Simulation summary

| Formula | Space group | System | Functional | Remark | Result |
|---|---|---|---|---|---|
| Ru diffusion along the Σ5 (310)[001] symmetric tilt grain boundary in bcc Mo | - | - | DFT-PBEsol | the same calculation in r2SCAN missed its lab check | Em(Ru_i) along [001], interstitial or interstitialcy 0.80 eV; Em(Ru_i) along [1-30], interstitial or interstitialcy 0.80 eV |
| interstitial O in amorphous In-Ga-Zn oxide (In:Ga:Zn = 1:2:1) | - | at a site where it rests at charge 0 as a peroxide ion, with O bonded to Zn at 2.03 Å, In at 2.17 Å, and O bonded to In at 2.18 Å, In at 2.25 Å, In at 2.52 Å, Fermi level at the conduction band minimum, against ½O2 | HSE06 (relaxed in HSE06) | a learned potential made the glass; not checked against measurements, and a related check on crystals missed; one site in one model; a lower form exists | E_f (q = -2) -2.23 eV |
| GeTe | R3m, #160 | polar rhombohedral, shear system (10-11)[-12-10], other five stress components relaxed | HSE06 on r²SCAN geometries | on a coarse k-mesh that may miss the band edges | bandgap at the r2SCAN peak stress 0.49 eV |
| SiO2(101) (α-cristobalite) with 4.9 F nm⁻² | - | ligand transfer F* + TiBr4 → Br* + TiFBr3, which hands Br to a top Si atom (originally bonded to 3 O and 1 F), 1.63 nm² slab cell | transition-state theory on rev-vdW-DF2//r²SCAN+rVV10 | r2SCAN+rVV10 missed its lab check on barriers | log10 of the reaction rate per free site (s⁻¹) from the gas at 1 Torr and 150 °C -12.8; log10 of the reaction rate per free site (s⁻¹) from the gas at 1 Torr and 250 °C -10.3; log10 of the reaction rate per free site (s⁻¹) from the gas at 1 Torr and 350 °C -8.6; log10 of the rate constant (s⁻¹) from the adsorbed state at 150 °C -3.5; log10 of the rate constant (s⁻¹) from the adsorbed state at 250 °C -0.6; log10 of the rate constant (s⁻¹) from the adsorbed state at 350 °C 1.4 |
| amorphous Ga2O3 | - | Ga atom (with a share of the trapped electrons; neighbours O at 1.91, 1.95 and 2.01 Å; nearest metal Ga at 2.45 Å; 1.63 Å from the defect) at an O vacancy with one H 2.5 Å away (charge -1; as H on metal; the missing O was bonded to 3 Ga; the metals nearest to the vacant site are Ga at 1.1 Å, Ga at 1.6 Å, Ga at 2.5 Å, Ga at 3.1 Å and Ga at 3.4 Å) | r²SCAN ΔSCF | not checked against measurements; a learned potential made the glass; metals trap two of the electrons; without the cell's charged background, about 0.2 eV higher per unit of positive charge | gallium 2p core-level binding energy minus its mean value in the film without defects -0.02 eV |
| elementary step OH* → H* + O* on C/Rh(211) (C precoverage 7.5 nm⁻²) | - | slab cell with a surface area of 1.07 nm² | rev-vdW-DF2 | the surface itself rearranges; the search may have missed a lower arrangement of the layer; may include a further rebuilding of the surface | transition-state O–H bond length for the bond being broken 1.53 angstrom; TS imaginary mode frequency with a frozen slab (absolute value) 937 cm⁻¹; net charge on the adsorbate at the saddle point (Bader partitioning) -0.60 e; zero-point energy correction to the forward activation energy -0.17 eV |
| HfSiO4 | I41/amd | La on Hf's site next to N on O's site, in its lowest form at each charge | DFT-r2SCAN | the pair may not be bound; not checked against measurements | relaxation volume of the defect with charge -1, electron chemical potential at the VBM 20.1 Å³; defect relaxation volume in charge state -1 at EF = E_CBM 16.1 Å³ |
| interstitial H near the interface of amorphous HfO2 on monolayer WS2 | - | 0.4 Å into the monolayer WS2 from interface 1, bonded to 1 O at charge +1, bonded to 1 Hf at charge -1 | HSE06+D3(BJ) | one site in one model | net spin moment of the cell at charge +1 0.00 Bohr magnetons; shortest bond distance from the H atom, to a neighbouring O, charge state +1 0.967 angstrom; Q(H) from IAO analysis, charge state +1 0.34 e |
| an NbOI2-type monolayer of NbOI2 | - | at -1% biaxial strain, relaxed from a polar start | PBEsol with spin-orbit coupling | not checked against measurements; it has no polar well | Ev(Γ) vs. top-surface vacuum level -5.124 eV; zone-center conduction-band minimum (CBM) measured from the upper-surface vacuum level -4.535 eV |
| complex of one oxygen vacancy and 2 fluorine atoms near the interface of amorphous HfO2 on single-layer MoS2 | - | at a depth of 1.1 Å in amorphous HfO2 from interface 1 | r²SCAN+rVV10 | one site in one model; the defect moves or rebonds away from this site; a lower structure may be missing; not checked against measurements | binding energy (positive if bound) relative to 2 separate atoms of interstitial F 5.1 Å into the amorphous HfO2 (Fermi level at the VBM of monolayer MoS2) 2.87 eV; binding energy (positive if bound) relative to 2 separate atoms of interstitial F 5.1 Å into the amorphous HfO2 (Fermi level at mid-gap of monolayer MoS2) 2.87 eV; binding energy (positive if bound) relative to 2 separate atoms of interstitial F 5.1 Å into the amorphous HfO2 (Fermi level at the CBM of monolayer MoS2) 2.87 eV |
| Ta2N | P-3m1, #164 | freestanding 0.49 nm thick membrane with (0001) surface orientation, made, atomic layers: 3, termination: Ta on N (both surfaces), as-cut outer layer spacing: 1.26 Å | DFT-r2SCAN | this method missed its lab check on elements' work functions | Φ 4.88 eV |
| rutile-type TiO2 with 1 substitutional Pb on the Ti sublattice and 2 interstitial H per 16-formula-unit cell | - | lowest in energy of the arrangements tried, relaxed to σij = 0, P1 space group, indexed on the ideal rutile cell with a ≤ b | PBEsol on r²SCAN+rVV10 geometries | this method missed its lab check; the rutile cell can't hold a distortion that may lower it | electronic contribution to the permittivity along a 7.26; high-frequency dielectric constant along b 7.33; c-axis electronic dielectric constant 8.26 |
| amorphous InGaZnO_x (In/Ga/Zn molar ratio 2/1/3) | - | In atom (neighbours O at 2.10, 2.12, 2.19, 2.22, 2.22 and 2.29 Å; nearest metal Zn at 2.97 Å; 5.39 Å from the defect) at an O vacancy holding one H (charge 0; as H on metal; the missing O was bonded to 1 In and 2 Zn; nearest metals Zn at 1.9 Å, In at 2.2 Å, Zn at 2.2 Å, In at 2.8 Å and Zn at 3.1 Å) | DFT-r2SCAN | a learned potential made the glass; it may ionize in a larger cell; this form is never the stable one in HSE06 | integrated s spin density within the atom's PAW sphere 0.003 electrons; p-orbital spin population in the atom's PAW sphere 0.002 electrons; nd↑ − nd↓ in the atom's PAW sphere 0.001 electrons |
| interstitial-type O defect near the boundary of non-crystalline HfO2 on non-crystalline InGaZnO4 | - | 3.2 Å into the amorphous HfO2 from interface 2, bonded to 1 Hf + 1 O at charge +2, bonded to 1 Ga + 2 In + 1 Zn at charge -2 | HISS | one site in one model; the defect moves or rebonds away from this site; not converged with the cell's size; its depth differs with its charge; the same calculation in HSE06 missed its lab check | effective U for charge state +1 -1.15 eV; effective U for charge state -1 -2.09 eV |
| hexagonal GaN | - | Li–As complex (Li_Ga–As_N), charge -1, spin 1/2, about C3v symmetry, nucleus: Ga with 4 N at 1.96 to 1.97 Å, 3.49 Å from the atom with the most spin | r²SCAN on HSE06 geometries | the isotropic part lacks core polarization; in a test radical the isotropic part was over 25% off the all-electron value | isotropic hyperfine parameter a(⁶⁹Ga) -2.16 MHz; b(⁶⁹Ga) (axial hf term, A∥ = a + 2b) 0.21 MHz |
| monoclinic ZrO2 | P21/c | Ir on Zr's site, charge +1, spin 1, about C1 symmetry, nucleus: Ir with 6 O at 1.85 to 2.05 Å, part of the defect and with the most spin | DD-PBE0 on HSE06 geometries | the ground state is unsure | Voronoi spin population of the atom 1.242 electrons |